Calculated properties

BaPo (space group Fm-3m) by Boltzmann equation in r²SCAN => r2SCAN BTE coherent share of κ_lat at 300 K 0.71 %, lattice thermal conductivity anisotropy ratio κ_max/κ_min at 300 K (BTE, r2SCAN) 1.00, worst-direction phonon thermal conductivity kph at 300 K (Boltzmann transport, r2SCAN) 5.60 W m⁻¹ K⁻¹, average phonon linewidth-to-frequency ratio at 300 K from the Boltzmann transport equation with r2SCAN 1.10 %, average κL at 300 K (BTE, r2SCAN) 5.60 W m⁻¹ K⁻¹, mean phonon thermal conductivity κph at 300 K and 50 nm grain size calculated with the r2SCAN functional 3.2 W m⁻¹ K⁻¹
chalcopyrite silver aluminium telluride by Boltzmann equation in r²SCAN => r2SCAN BTE coherent share of κ_lat at 300 K 5.00 %, lattice thermal conductivity anisotropy ratio κ_max/κ_min at 300 K (BTE, r2SCAN) 1.06, worst-direction phonon thermal conductivity kph at 300 K (Boltzmann transport, r2SCAN) 1.58 W m⁻¹ K⁻¹, average phonon linewidth-to-frequency ratio at 300 K from the Boltzmann transport equation with r2SCAN 2.50 %, average κL at 300 K (BTE, r2SCAN) 1.65 W m⁻¹ K⁻¹, mean phonon thermal conductivity κph at 300 K and 20 nm grain size calculated with the r2SCAN functional 0.61 W m⁻¹ K⁻¹
SrB2S4 (space group No. 14) by Boltzmann equation in r²SCAN => r2SCAN BTE coherent share of κ_lat at 300 K 13.00 %, lattice thermal conductivity anisotropy ratio κ_max/κ_min at 300 K (BTE, r2SCAN) 2.07, worst-direction phonon thermal conductivity kph at 300 K (Boltzmann transport, r2SCAN) 1.42 W m⁻¹ K⁻¹, average phonon linewidth-to-frequency ratio at 300 K from the Boltzmann transport equation with r2SCAN 1.70 %, r2SCAN direction-averaged lattice thermal conductivity κL at 300 K 2.14 W m⁻¹ K⁻¹
Mg2CoCr3S8 (space group R-3m) by Boltzmann equation in r²SCAN => r2SCAN BTE coherent share of κ_lat at 300 K 1.04 %, average phonon linewidth-to-frequency ratio at 300 K from the Boltzmann transport equation with r2SCAN 0.44 %
orthorhombic calcium fluoride by Boltzmann equation in r²SCAN => r2SCAN BTE coherent share of κ_lat at 300 K 23.36 %, lattice thermal conductivity anisotropy ratio κ_max/κ_min at 300 K (BTE, r2SCAN) 1.07, worst-direction phonon thermal conductivity kph at 300 K (Boltzmann transport, r2SCAN) 2.72 W m⁻¹ K⁻¹, average phonon linewidth-to-frequency ratio at 300 K from the Boltzmann transport equation with r2SCAN 4.56 %, r2SCAN direction-averaged lattice thermal conductivity κL at 300 K 2.83 W m⁻¹ K⁻¹ [measured: CaF2 (fluorite, Fm-3m): thermal conductivity = 9.7 W/(m K) (300 K)]
MgCdSi2As4 (space group No. 82) by Boltzmann equation in r²SCAN => r2SCAN BTE coherent share of κ_lat at 300 K 0.69 %, lattice thermal conductivity anisotropy ratio κ_max/κ_min at 300 K (BTE, r2SCAN) 1.13, worst-direction phonon thermal conductivity kph at 300 K (Boltzmann transport, r2SCAN) 9.48 W m⁻¹ K⁻¹, average phonon linewidth-to-frequency ratio at 300 K from the Boltzmann transport equation with r2SCAN 0.73 %, r2SCAN direction-averaged lattice thermal conductivity κL at 300 K 10.3 W m⁻¹ K⁻¹
MgAl2GeN4 (space group I-42m) by Boltzmann equation in r²SCAN => r2SCAN BTE coherent share of κ_lat at 300 K 0.18 %, lattice thermal conductivity anisotropy ratio κ_max/κ_min at 300 K (BTE, r2SCAN) 1.04, worst-direction phonon thermal conductivity kph at 300 K (Boltzmann transport, r2SCAN) 89.98 W m⁻¹ K⁻¹, r2SCAN average phonon linewidth-to-frequency ratio at 300 K 0.3 %, average κL at 300 K (BTE, r2SCAN) 92.38 W m⁻¹ K⁻¹
Lu6WO12 (space group No. 148) by Boltzmann equation in r²SCAN => r2SCAN BTE coherent share of κ_lat at 300 K 11.52 %, lattice thermal conductivity anisotropy ratio κ_max/κ_min at 300 K (BTE, r2SCAN) 1.31, worst-direction phonon thermal conductivity kph at 300 K (Boltzmann transport, r2SCAN) 3.71 W m⁻¹ K⁻¹, r2SCAN average phonon linewidth-to-frequency ratio at 300 K 2.5 %, r2SCAN direction-averaged lattice thermal conductivity κL at 300 K 4.1 W m⁻¹ K⁻¹
Al2Se2S (space group Imm2) by Boltzmann equation in r²SCAN => r2SCAN BTE coherent share of κ_lat at 300 K 0.52 %, maximum-to-minimum directional phonon thermal conductivity ratio at 300 K from the r²SCAN functional 2.27, minimum over directions of the r2SCAN lattice thermal conductivity (LTC) at 300 K 8.88 W m⁻¹ K⁻¹, r2SCAN average phonon linewidth-to-frequency ratio at 300 K 0.8 %, average κL at 300 K (BTE, r2SCAN) 13.10 W m⁻¹ K⁻¹
Be2PbSiP4 (space group No. 82) by Boltzmann equation in r²SCAN => r2SCAN BTE coherent share of κ_lat at 300 K 0.27 %, lattice thermal conductivity anisotropy ratio κ_max/κ_min at 300 K (BTE, r2SCAN) 1.24, worst-direction phonon thermal conductivity kph at 300 K (Boltzmann transport, r2SCAN) 24.41 W m⁻¹ K⁻¹, r2SCAN average phonon linewidth-to-frequency ratio at 300 K 0.4 %, r2SCAN direction-averaged lattice thermal conductivity κL at 300 K 28.3 W m⁻¹ K⁻¹
ordered Hg0.2Cd0.8Te (space group No. 160) by Boltzmann equation in r²SCAN+rVV10 => r2SCAN BTE coherent share of κ_lat at 300 K 7.26 %, lattice thermal conductivity anisotropy ratio κ_max/κ_min at 300 K (BTE, r2SCAN) 1.51, worst-direction phonon thermal conductivity kph at 300 K (Boltzmann transport, r2SCAN) 1.06 W m⁻¹ K⁻¹, average phonon linewidth-to-frequency ratio at 300 K from the Boltzmann transport equation with r2SCAN 4.07 %, average κL at 300 K (BTE, r2SCAN) 1.42 W m⁻¹ K⁻¹
AlAsO3 (space group R-3) by Boltzmann equation in r²SCAN+rVV10 (remark: relaxed again to a c axis 15% shorter than its try's) => r2SCAN BTE coherent share of κ_lat at 300 K 0.94 %
MgGa2Te4 (space group No. 82) by Boltzmann equation in r²SCAN => r2SCAN BTE coherent share of κ_lat at 300 K 1.00 %, lattice thermal conductivity anisotropy ratio κ_max/κ_min at 300 K (BTE, r2SCAN) 1.42, worst-direction phonon thermal conductivity kph at 300 K (Boltzmann transport, r2SCAN) 3.92 W m⁻¹ K⁻¹, average phonon linewidth-to-frequency ratio at 300 K from the Boltzmann transport equation with r2SCAN 0.84 %, average κL at 300 K (BTE, r2SCAN) 4.47 W m⁻¹ K⁻¹, mean phonon thermal conductivity κph at 300 K and 20 nm grain size calculated with the r2SCAN functional 1.26 W m⁻¹ K⁻¹
Ti3SnO8 (space group P2) by Boltzmann equation in r²SCAN => r2SCAN BTE coherent share of κ_lat at 300 K 7.67 %, lattice thermal conductivity anisotropy ratio κ_max/κ_min at 300 K (BTE, r2SCAN) 1.69, worst-direction phonon thermal conductivity kph at 300 K (Boltzmann transport, r2SCAN) 5.66 W m⁻¹ K⁻¹, average phonon linewidth-to-frequency ratio at 300 K from the Boltzmann transport equation with r2SCAN 2.16 %, average κL at 300 K (BTE, r2SCAN) 7.79 W m⁻¹ K⁻¹, mean phonon thermal conductivity κph at 300 K and 20 nm grain size calculated with the r2SCAN functional 3.53 W m⁻¹ K⁻¹
nordenskiöldine (CaSn(BO3)2) by Boltzmann equation in r²SCAN => r2SCAN BTE coherent share of κ_lat at 300 K 2.27 %, lattice thermal conductivity anisotropy ratio κ_max/κ_min at 300 K (BTE, r2SCAN) 1.69, minimum over directions of the r2SCAN lattice thermal conductivity (LTC) at 300 K 7.70 W m⁻¹ K⁻¹, average phonon linewidth-to-frequency ratio at 300 K from the Boltzmann transport equation with r2SCAN 1.25 %, average κL at 300 K (BTE, r2SCAN) 11.16 W m⁻¹ K⁻¹
Li2SiO3 (space group Cmc21) by Boltzmann equation in r²SCAN => r2SCAN BTE coherent share of κ_lat at 300 K 3.45 %, lattice thermal conductivity anisotropy ratio κ_max/κ_min at 300 K (BTE, r2SCAN) 1.49, worst-direction phonon thermal conductivity kph at 300 K (Boltzmann transport, r2SCAN) 10.99 W m⁻¹ K⁻¹, average phonon linewidth-to-frequency ratio at 300 K from the Boltzmann transport equation with r2SCAN 1.40 %, average κL at 300 K (BTE, r2SCAN) 13.36 W m⁻¹ K⁻¹, mean phonon thermal conductivity κph at 300 K and 20 nm grain size calculated with the r2SCAN functional 5.35 W m⁻¹ K⁻¹